compound, space group, system, experimental value, functional, remark, result
AgCuHfSn₄Zr, Pmm2, 1/1 superlattice, -, TPSS, -, calculated electronic band gap 0.00 eV
VW3, Immm, -, -, DFT-LDA, -, mean density of states in a window of roughly ±0.4 eV centred on E_F 0.468 states/eV per atom
Co₂MoNbRu₂, P-6m2, 1/1 superlattice, -, r²SCAN-L, "doubtful: the average over energy may be far from the value at the Fermi level itself, and can even change the other way", mean density of states in a window of roughly ±0.4 eV centred on E_F 0.698 states/eV per atom
CaCu₂Ge₂LaSi₂, Cm, 2/2 superlattice, -, HSE06 hybrid DFT, -, ΔE_f -0.52 eV per atom
cubic AlLaO₃, Pm-3m, -, La2Al2O6 (R-3c): formation enthalpy = -3588 kJ/mol (298 K), MS2, doubtful: it includes the strain energy of another functional's geometry, ΔE_f -3.39 eV per atom
Mn2CoSn, F-43m, -, -, HSE06 hybrid DFT, -, calculated electronic band gap 0.00 eV
Mo2AsP, Pmm2, 2 + 2 superlattice, -, OFR2, doubtful: it includes the strain energy of another functional's geometry, ΔE_f -0.46 eV per atom
CoIn₄Rh, Pmmm, 2/2 superlattice, -, WC, -, calculated electronic band gap 0.00 eV